Simulation summary

Formula	Space group	Functional	Result
Cd4HgSeTe4	I-4, no. 82	DFT-PBEsol	stiffness matrix element C13 37.67 GPa; stiffness matrix element C33 54.70 GPa; stiffness matrix element C44 20.35 GPa; Poisson's ratio νH in the Hill approximation 0.351; longitudinal wave speed cL in a polycrystal 3.161 km/s; S-wave velocity of the polycrystalline material 1.516 km/s
Au2InSn	R3m, no. 160	DFT-r2SCAN	mean atomic volume 23.1 Å³/atom